Simulation summary

V_N–2H complex near the interface of Si₃N₄ on the polar GaN faces, 1.5 Å into amorphous Si₃N₄ from interface 1 (Ga face, (0001), of GaN)
functional: TASK
remark: one site in one model; a metastable level in HSE06; the passivant doesn't stay bonded at the defect; the defect moves or rebonds away from this site; the same calculation in HSE06 missed its lab check
thermodynamic charge-state transition energy (+3/+2) from the valence band top of GaN: 1.37 eV

W diffusion along the coincidence-site-lattice interface between Rh(111) and Ta-terminated WC-structured TaN(0001), 16:13 supercell match, relative rotation 13.9°, with the strain (1.5% and 1.5%) applied to TaN
functional: r2SCAN
remark: this method missed its lab check; an idealized interface; metastable, as the host can rebuild around the defect
segregation energy, E_seg, with respect to the most stable bulk site in Rh (negative for attraction): 0.22 eV